Relaxed structures from a DFT study of AlHCl adsorbed on Al-terminated NiAl(100)

They can include metastable forms and reference structures, such as a clean host or a free molecule. Learned potentials proposed many of the starting structures, and made any amorphous part.

A slab (Al49ClHNi36), relaxed in rev-vdW-DF2 with the first 48 atoms held:
87
Lattice="10.3862 0 0 -3.9947 9.5872 0 0 0 25" pbc="T T F"
Al 1.997 0.4 6
Al 5.992 1.198 6
Al -0.399 1.997 6
Al 3.595 2.796 6
Al 7.59 3.595 6
Al 1.198 4.394 6
Al 5.193 5.193 6
Al -1.198 5.992 6
Al 2.796 6.791 6
Al 6.791 7.59 6
Al 0.399 8.389 6
Al 4.394 9.188 6
Ni 0 0 7.44
Ni 3.995 0.799 7.44
Ni 7.989 1.598 7.44
Ni 1.598 2.397 7.44
Ni 5.593 3.196 7.44
Ni -0.799 3.995 7.44
Ni 3.196 4.794 7.44
Ni 7.19 5.593 7.44
Ni 0.799 6.392 7.44
Ni 4.794 7.19 7.44
Ni -1.598 7.989 7.44
Ni 2.397 8.788 7.44
Al 1.997 0.4 8.881
Al 5.992 1.198 8.881
Al -0.399 1.997 8.881
Al 3.595 2.796 8.881
Al 7.59 3.595 8.881
Al 1.198 4.394 8.881
Al 5.193 5.193 8.881
Al -1.198 5.992 8.881
Al 2.796 6.791 8.881
Al 6.791 7.59 8.881
Al 0.399 8.389 8.881
Al 4.394 9.188 8.881
Ni 0 0 10.321
Ni 3.995 0.799 10.321
Ni 7.989 1.598 10.321
Ni 1.598 2.397 10.321
Ni 5.593 3.196 10.321
Ni -0.799 3.995 10.321
Ni 3.196 4.794 10.321
Ni 7.19 5.593 10.321
Ni 0.799 6.392 10.321
Ni 4.794 7.19 10.321
Ni -1.598 7.989 10.321
Ni 2.397 8.788 10.321
Al 2.782 6.824 11.745
Al 2.01 0.402 11.764
Al 5.997 1.183 11.784
Al -0.396 2.004 11.755
Al 3.604 2.789 11.761
Al 7.611 3.592 11.78
Al 1.174 4.399 11.767
Al 5.22 5.191 11.77
Al -1.211 5.992 11.791
Al 6.787 7.572 11.768
Al 0.386 8.402 11.793
Al 4.386 9.175 11.763
Ni 3.187 4.839 13.09
Ni 8.043 1.561 13.217
Ni 1.616 2.416 13.179
Ni 5.589 3.192 13.198
Ni 0.815 6.384 13.245
Ni 4.771 7.153 13.231
Ni -3.991 9.579 13.19
Ni 4 0.84 13.332
Ni -0.78 3.995 13.316
Ni 7.186 5.557 13.328
Ni -1.662 8.017 13.253
Ni 2.381 8.78 13.322
Al 1.965 0.44 14.612
Al 6.032 1.228 14.629
Al -0.359 1.972 14.603
Al 3.581 2.875 14.641
Al 7.59 3.534 14.618
Al -1.178 6.022 14.624
Al 2.795 6.77 14.62
Al 6.739 7.585 14.614
Al 0.349 8.38 14.616
Al 4.428 9.168 14.598
Al 1.232 4.356 14.686
Al 5.179 5.138 14.688
H 2.883 6.463 16.287
Al 3.201 4.72 16.54
Cl 3.217 4.649 18.668

A slab (Al49ClHNi36), relaxed in rev-vdW-DF2 with the first 48 atoms held:
87
Lattice="10.3862 0 0 -3.9947 9.5872 0 0 0 25" pbc="T T F"
Al 1.997 0.4 6
Al 5.992 1.198 6
Al -0.399 1.997 6
Al 3.595 2.796 6
Al 7.59 3.595 6
Al 1.198 4.394 6
Al 5.193 5.193 6
Al -1.198 5.992 6
Al 2.796 6.791 6
Al 6.791 7.59 6
Al 0.399 8.389 6
Al 4.394 9.188 6
Ni 0 0 7.44
Ni 3.995 0.799 7.44
Ni 7.989 1.598 7.44
Ni 1.598 2.397 7.44
Ni 5.593 3.196 7.44
Ni -0.799 3.995 7.44
Ni 3.196 4.794 7.44
Ni 7.19 5.593 7.44
Ni 0.799 6.392 7.44
Ni 4.794 7.19 7.44
Ni -1.598 7.989 7.44
Ni 2.397 8.788 7.44
Al 1.997 0.4 8.881
Al 5.992 1.198 8.881
Al -0.399 1.997 8.881
Al 3.595 2.796 8.881
Al 7.59 3.595 8.881
Al 1.198 4.394 8.881
Al 5.193 5.193 8.881
Al -1.198 5.992 8.881
Al 2.796 6.791 8.881
Al 6.791 7.59 8.881
Al 0.399 8.389 8.881
Al 4.394 9.188 8.881
Ni 0 0 10.321
Ni 3.995 0.799 10.321
Ni 7.989 1.598 10.321
Ni 1.598 2.397 10.321
Ni 5.593 3.196 10.321
Ni -0.799 3.995 10.321
Ni 3.196 4.794 10.321
Ni 7.19 5.593 10.321
Ni 0.799 6.392 10.321
Ni 4.794 7.19 10.321
Ni -1.598 7.989 10.321
Ni 2.397 8.788 10.321
Al -0.415 1.992 11.748
Al 2.018 0.403 11.758
Al 5.989 1.193 11.782
Al 3.598 2.787 11.767
Al 7.576 3.584 11.757
Al 1.197 4.413 11.75
Al 5.188 5.188 11.766
Al -1.199 6.001 11.753
Al 2.795 6.803 11.797
Al 6.802 7.585 11.764
Al 0.412 8.393 11.775
Al 4.385 9.183 11.784
Ni 0.047 0.011 13.172
Ni 1.555 2.432 13.187
Ni -0.803 3.985 13.173
Ni 3.189 4.769 13.22
Ni 7.189 5.573 13.197
Ni 4.802 7.192 13.23
Ni 4.002 0.786 13.286
Ni 7.973 1.58 13.26
Ni 5.572 3.205 13.284
Ni 0.785 6.408 13.252
Ni -1.583 8 13.285
Ni 2.418 8.806 13.367
Al 1.967 0.448 14.594
Al -0.407 2.017 14.589
Al 3.538 2.795 14.603
Al 7.611 3.605 14.592
Al 1.169 4.404 14.595
Al 5.198 5.211 14.62
Al -1.219 5.947 14.575
Al 6.812 7.571 14.611
Al 0.364 8.363 14.641
Al 5.986 1.261 14.65
Al 2.825 6.706 14.682
Al 4.577 9.198 14.667
H 6.157 0.911 16.321
Al 2.673 8.758 16.357
Cl 0.36 8.414 16.978

A slab (Al49ClHNi36), relaxed in rev-vdW-DF2 with the first 48 atoms held:
87
Lattice="10.3862 0 0 -3.9947 9.5872 0 0 0 25" pbc="T T F"
Al 1.997 0.4 6
Al 5.992 1.198 6
Al -0.399 1.997 6
Al 3.595 2.796 6
Al 7.59 3.595 6
Al 1.198 4.394 6
Al 5.193 5.193 6
Al -1.198 5.992 6
Al 2.796 6.791 6
Al 6.791 7.59 6
Al 0.399 8.389 6
Al 4.394 9.188 6
Ni 0 0 7.44
Ni 3.995 0.799 7.44
Ni 7.989 1.598 7.44
Ni 1.598 2.397 7.44
Ni 5.593 3.196 7.44
Ni -0.799 3.995 7.44
Ni 3.196 4.794 7.44
Ni 7.19 5.593 7.44
Ni 0.799 6.392 7.44
Ni 4.794 7.19 7.44
Ni -1.598 7.989 7.44
Ni 2.397 8.788 7.44
Al 1.997 0.4 8.881
Al 5.992 1.198 8.881
Al -0.399 1.997 8.881
Al 3.595 2.796 8.881
Al 7.59 3.595 8.881
Al 1.198 4.394 8.881
Al 5.193 5.193 8.881
Al -1.198 5.992 8.881
Al 2.796 6.791 8.881
Al 6.791 7.59 8.881
Al 0.399 8.389 8.881
Al 4.394 9.188 8.881
Ni 0 0 10.321
Ni 3.995 0.799 10.321
Ni 7.989 1.598 10.321
Ni 1.598 2.397 10.321
Ni 5.593 3.196 10.321
Ni -0.799 3.995 10.321
Ni 3.196 4.794 10.321
Ni 7.19 5.593 10.321
Ni 0.799 6.392 10.321
Ni 4.794 7.19 10.321
Ni -1.598 7.989 10.321
Ni 2.397 8.788 10.321
Al 3.559 2.798 11.745
Al 2.005 0.412 11.763
Al 6.005 1.174 11.769
Al -0.383 1.999 11.785
Al 7.6 3.59 11.76
Al 1.182 4.401 11.793
Al 5.179 5.214 11.768
Al -1.195 5.979 11.764
Al 2.792 6.802 11.791
Al 6.786 7.584 11.755
Al 0.414 8.399 11.768
Al 4.405 9.17 11.78
Ni 5.548 3.184 13.09
Ni 4.021 0.835 13.229
Ni 7.989 1.603 13.199
Ni 3.21 4.782 13.247
Ni 7.18 5.569 13.178
Ni -1.588 7.989 13.189
Ni -3.94 9.553 13.218
Ni 1.599 2.413 13.323
Ni -0.836 3.974 13.332
Ni 0.75 6.441 13.253
Ni 4.801 7.173 13.317
Ni 2.428 8.806 13.328
Al 2.029 0.375 14.598
Al -0.412 1.95 14.629
Al 3.615 2.804 14.62
Al 7.51 3.58 14.641
Al 1.186 4.444 14.614
Al -1.248 6.007 14.611
Al 2.778 6.761 14.624
Al 6.831 7.562 14.603
Al 0.383 8.439 14.613
Al 4.45 9.21 14.617
Al 6.036 1.232 14.689
Al 5.242 5.175 14.687
H 3.93 2.841 16.288
Al 5.663 3.212 16.54
Cl 5.74 3.234 18.667

A slab (Al49ClHNi36), relaxed in rev-vdW-DF2 with the first 48 atoms held:
87
Lattice="10.3862 0 0 -3.9947 9.5872 0 0 0 25" pbc="T T F"
Al 1.997 0.4 6
Al 5.992 1.198 6
Al -0.399 1.997 6
Al 3.595 2.796 6
Al 7.59 3.595 6
Al 1.198 4.394 6
Al 5.193 5.193 6
Al -1.198 5.992 6
Al 2.796 6.791 6
Al 6.791 7.59 6
Al 0.399 8.389 6
Al 4.394 9.188 6
Ni 0 0 7.44
Ni 3.995 0.799 7.44
Ni 7.989 1.598 7.44
Ni 1.598 2.397 7.44
Ni 5.593 3.196 7.44
Ni -0.799 3.995 7.44
Ni 3.196 4.794 7.44
Ni 7.19 5.593 7.44
Ni 0.799 6.392 7.44
Ni 4.794 7.19 7.44
Ni -1.598 7.989 7.44
Ni 2.397 8.788 7.44
Al 1.997 0.4 8.881
Al 5.992 1.198 8.881
Al -0.399 1.997 8.881
Al 3.595 2.796 8.881
Al 7.59 3.595 8.881
Al 1.198 4.394 8.881
Al 5.193 5.193 8.881
Al -1.198 5.992 8.881
Al 2.796 6.791 8.881
Al 6.791 7.59 8.881
Al 0.399 8.389 8.881
Al 4.394 9.188 8.881
Ni 0 0 10.321
Ni 3.995 0.799 10.321
Ni 7.989 1.598 10.321
Ni 1.598 2.397 10.321
Ni 5.593 3.196 10.321
Ni -0.799 3.995 10.321
Ni 3.196 4.794 10.321
Ni 7.19 5.593 10.321
Ni 0.799 6.392 10.321
Ni 4.794 7.19 10.321
Ni -1.598 7.989 10.321
Ni 2.397 8.788 10.321
Al 2.007 0.394 11.763
Al 6.002 1.202 11.792
Al -0.396 1.998 11.772
Al 3.625 2.799 11.764
Al 7.576 3.586 11.787
Al 1.2 4.415 11.777
Al 5.188 5.172 11.769
Al -1.208 5.998 11.769
Al 2.785 6.777 11.759
Al 6.794 7.589 11.755
Al 0.392 8.4 11.782
Al 4.385 9.194 11.751
Ni 10.368 0.001 13.177
Ni 1.636 2.43 13.16
Ni -0.783 3.973 13.188
Ni 7.16 5.61 13.224
Ni 4.78 7.181 13.177
Ni 2.424 8.753 13.212
Ni 3.974 0.832 13.303
Ni 8.049 1.591 13.299
Ni 3.18 4.769 13.281
Ni 0.771 6.414 13.259
Ni -1.617 7.989 13.283
Ni 5.598 3.179 13.351
Al 1.922 0.418 14.589
Al 6.032 1.147 14.611
Al 7.634 3.611 14.631
Al 5.187 5.226 14.604
Al -1.23 5.966 14.605
Al 2.802 6.781 14.601
Al 6.752 7.605 14.606
Al 0.404 8.411 14.621
Al 4.415 9.152 14.604
Al -0.332 1.984 14.723
Al 3.577 2.807 14.659
Al 1.148 4.454 14.702
Al 0.965 2.985 16.824
Cl 3.35 2.597 16.951
H 0.605 3.011 18.376

A slab (Al49ClHNi36), relaxed in rev-vdW-DF2 with the first 48 atoms held:
87
Lattice="10.3862 0 0 -3.9947 9.5872 0 0 0 25" pbc="T T F"
Al 1.997 0.4 6
Al 5.992 1.198 6
Al -0.399 1.997 6
Al 3.595 2.796 6
Al 7.59 3.595 6
Al 1.198 4.394 6
Al 5.193 5.193 6
Al -1.198 5.992 6
Al 2.796 6.791 6
Al 6.791 7.59 6
Al 0.399 8.389 6
Al 4.394 9.188 6
Ni 0 0 7.44
Ni 3.995 0.799 7.44
Ni 7.989 1.598 7.44
Ni 1.598 2.397 7.44
Ni 5.593 3.196 7.44
Ni -0.799 3.995 7.44
Ni 3.196 4.794 7.44
Ni 7.19 5.593 7.44
Ni 0.799 6.392 7.44
Ni 4.794 7.19 7.44
Ni -1.598 7.989 7.44
Ni 2.397 8.788 7.44
Al 1.997 0.4 8.881
Al 5.992 1.198 8.881
Al -0.399 1.997 8.881
Al 3.595 2.796 8.881
Al 7.59 3.595 8.881
Al 1.198 4.394 8.881
Al 5.193 5.193 8.881
Al -1.198 5.992 8.881
Al 2.796 6.791 8.881
Al 6.791 7.59 8.881
Al 0.399 8.389 8.881
Al 4.394 9.188 8.881
Ni 0 0 10.321
Ni 3.995 0.799 10.321
Ni 7.989 1.598 10.321
Ni 1.598 2.397 10.321
Ni 5.593 3.196 10.321
Ni -0.799 3.995 10.321
Ni 3.196 4.794 10.321
Ni 7.19 5.593 10.321
Ni 0.799 6.392 10.321
Ni 4.794 7.19 10.321
Ni -1.598 7.989 10.321
Ni 2.397 8.788 10.321
Al 2.825 6.788 11.749
Al 1.993 0.421 11.779
Al 5.974 1.18 11.774
Al -0.395 2.007 11.754
Al 3.597 2.784 11.797
Al 7.587 3.604 11.761
Al 1.217 4.379 11.773
Al 5.199 5.18 11.785
Al -1.2 6.001 11.757
Al 6.779 7.592 11.776
Al 0.393 8.409 11.781
Al 4.379 9.177 11.76
Ni 0.843 6.399 13.115
Ni 10.343 0.041 13.195
Ni 7.976 1.599 13.19
Ni -0.78 4.024 13.173
Ni -1.599 7.987 13.206
Ni 3.964 0.765 13.339
Ni 1.58 2.429 13.32
Ni 5.642 3.142 13.256
Ni 3.173 4.801 13.286
Ni 7.223 5.608 13.276
Ni 4.789 7.175 13.291
Ni 2.369 8.741 13.277
Al 1.933 0.38 14.615
Al 6.005 1.149 14.619
Al -0.442 2.023 14.605
Al 3.61 2.816 14.624
Al 7.642 3.591 14.605
Al 5.223 5.151 14.594
Al -1.155 6.002 14.629
Al 2.805 6.781 14.628
Al 6.788 7.626 14.618
Al 4.389 9.214 14.582
Al 1.127 4.427 14.733
Al 0.341 8.326 14.738
Al 0.504 6.306 16.708
Cl 2.836 6.801 16.931
H 0.123 6.232 18.254
